Computed values

PdNa₂O₃ in C2/m, monoclinic, (0 0 1) surface, terminated by half a plane of Na, with 3 O beneath; r2SCAN meta-GGA (remark: The ionisation energy lies outside the usual range, so it may be wrong); E_CBM − E_SS (lowest unoccupied surface state): 0.44 eV; direction-averaged surface stress (tensile positive): -0.4 N/m
orthorhombic LaInO3 in Pnma, (001) surface, ending in 2 O over O; r2SCAN meta-GGA; E_CBM − E_SS (lowest unoccupied surface state): 0.69 eV; direction-averaged surface stress (tensile positive): 1.7 N/m
C₁₄H₁₆CdN₂O₆S in C2/c, monoclinic, (1 0 0) surface, terminated by 2 H, with C₂H, H and H beneath; r2SCAN+rVV10; E_CBM − E_SS (lowest unoccupied surface state): 0.13 eV; direction-averaged surface stress (tensile positive): 0.2 N/m
V₂Mg₂CuO₈ in P2₁/c, monoclinic, (1 0 1̄) surface, O-terminated, with O and O beneath; r2SCAN meta-GGA; E_CBM − E_SS (lowest unoccupied surface state): 0.24 eV; direction-averaged surface stress (tensile positive): 0.8 N/m
Gd₄Ba₃O₉ in R32, rhombohedral, (0001) surface, Gd-terminated, with 3 O beneath; r2SCAN meta-GGA; E_CBM − E_SS (lowest unoccupied surface state): 2.20 eV; direction-averaged surface stress (tensile positive): -1.7 N/m
hexagonal Dy₂O₃, (011̄1) surface, O-terminated, with Dy beneath; r2SCAN meta-GGA (remark: 4f levels left out); E_CBM − E_SS (lowest unoccupied surface state): 0.38 eV; direction-averaged surface stress (tensile positive): 2.4 N/m
InMgBr₃ in Pnma, orthorhombic, (1 0 0) surface, In-terminated, with Br, Br, Mg, In, Br, Br and Mg beneath; r2SCAN+rVV10; E_CBM − E_SS (lowest unoccupied surface state): 0.33 eV; direction-averaged surface stress (tensile positive): 0.2 N/m
MgLaB₃O₇ in Cmme, orthorhombic, (0 1 0) surface, terminated by half a plane of LaO, with BO beneath; r2SCAN meta-GGA; E_CBM − E_SS (lowest unoccupied surface state): 0.59 eV; direction-averaged surface stress (tensile positive): -1.5 N/m
Bi₂S₃O₁₂ in C2/c, monoclinic, (0 0 1) surface, Bi-terminated, with O beneath; r2SCAN meta-GGA; E_CBM − E_SS (lowest unoccupied surface state): 0.28 eV; direction-averaged surface stress (tensile positive): -0.5 N/m
IrLa₂SrO₆ in P2₁/c, monoclinic, (1 0 1̄) surface, O-terminated, with O and O beneath; r2SCAN meta-GGA; E_CBM − E_SS (lowest unoccupied surface state): 0.20 eV; direction-averaged surface stress (tensile positive): 1.7 N/m
NiMgO₂ in I4₁/amd, tetragonal, (1 0 1) surface, NiO-terminated, with MgO beneath; r2SCAN+U; E_CBM − E_SS (lowest unoccupied surface state): 0.78 eV; direction-averaged surface stress (tensile positive): 1.6 N/m
CaBPO5 in P3121, (10-10) surface, ending in O (out of CaO) over O, P, Ca (out of CaO) and O; r2SCAN meta-GGA; E_CBM − E_SS (lowest unoccupied surface state): 0.51 eV; direction-averaged surface stress (tensile positive): 2.0 N/m